First-principles data

According to DD-PBE0 on HSE06 geometries, the (Al_B + O_N) complex in h-boron nitride (at the measured lattice, charge 0, spin 1/2, about Cs symmetry, nucleus: N with 3 B at 1.45 to 1.51 Å and 1 Al at 2.26 Å, 1.51 Å from the atom with the most spin) has an isotropic ¹⁴N hyperfine coupling a of 31.0 MHz, an axial ¹⁴N hyperfine coupling b (A∥ = a + 2b) of 4.46 MHz, a quadrupole coupling eQVzz/h of ¹⁴N of 0.79 MHz and a net spin on the atom (in its Voronoi cell) of 0.089 electrons.
At the r2SCAN on HSE06 geometries level, the (B_Al + Ga_Al) complex in wurtzite aluminum nitride (charge +1, spin 1/2, about C1 symmetry, nucleus: N with 4 Al at 1.87 to 1.90 Å, 2.9 Å from the atom with the most spin, the higher in isotropic coupling's size of 2 such) (remark: in a test radical the isotropic part was over 25% off the all-electron value) shows an isotropic ¹⁴N hyperfine coupling a of 4.50 MHz and an axial ¹⁴N hyperfine coupling b (A∥ = a + 2b) of 2.53 MHz.
At the PBEsol on HSE06 geometries level, Si on Ga's site next to interstitial N in wurtzite GaN (space group P63mc) (charge +1, spin 1/2, about Cs symmetry, nucleus: N with 1 N at 1.35 Å and 2 Ga at 1.90 Å, part of the defect and with the most spin) shows an isotropic ¹⁴N hyperfine coupling a of 18.8 MHz, an axial ¹⁴N hyperfine coupling b (A∥ = a + 2b) of 30.8 MHz, a quadrupole coupling eQVzz/h of ¹⁴N of -2.99 MHz and a net spin on the atom (in its Voronoi cell) of 0.593 electrons.
According to r2SCAN on HSE06 geometries, the (F_O + F_O) complex in sinoite (disilicon dinitride oxide) (charge -1, spin 1/2, about Cs symmetry, nucleus: N with 3 Si at 1.72 to 1.77 Å, 1.77 Å from the atom with the most spin, mean of 2 alike) (remark: this charge is never the stable one; in a test radical the isotropic part was over 25% off the all-electron value) has an isotropic ¹⁴N hyperfine coupling a of 18.9 MHz and an axial ¹⁴N hyperfine coupling b (A∥ = a + 2b) of 1.71 MHz.
At the DD-PBE0 on HSE06 geometries level, the (Nb_Hf + Nᵢ) complex in monoclinic hafnium oxide (charge -1, spin 1/2, about C1 symmetry, nucleus: N with 1 O at 1.43 Å, 1 Nb at 2.10 Å and 2 Hf at 2.12 to 2.18 Å, part of the defect, 2.1 Å from the atom with the most spin) (remark: this charge is never the stable one) shows an isotropic ¹⁴N hyperfine coupling a of -3.10 MHz, an axial ¹⁴N hyperfine coupling b (A∥ = a + 2b) of 1.28 MHz, a quadrupole coupling eQVzz/h of ¹⁴N of 7.23 MHz and a net spin on the atom (in its Voronoi cell) of 0.023 electrons.
At the r2SCAN on HSE06 geometries level, the (N_O + V_Al) complex in theta-alumina (charge +1, spin 1/2, on the Al site with 4 O at a mean 1.77 Å and the O site with 3 Al at a mean 1.83 Å, about C1 symmetry, nucleus: N with 1 O at 1.20 Å, part of the defect and with the most spin) (remark: in a test radical the isotropic part was over 25% off the all-electron value) shows an isotropic ¹⁴N hyperfine coupling a of 34.9 MHz and an axial ¹⁴N hyperfine coupling b (A∥ = a + 2b) of 44.6 MHz.
At the r2SCAN on HSE06 geometries level, the (Hf_Si + V_N) complex in beta-silicon nitride (charge 0, spin 1/2, on the N site with 3 Si at a mean 1.73 Å, about Cs symmetry, nucleus: N with 3 Si at 1.72 to 1.73 Å, 3.82 Å from the atom with the most spin, mean of 2 alike) (remark: in a test radical the isotropic part was over 25% off the all-electron value) shows an isotropic ¹⁴N hyperfine coupling a of 4.86 MHz and an axial ¹⁴N hyperfine coupling b (A∥ = a + 2b) of 0.86 MHz.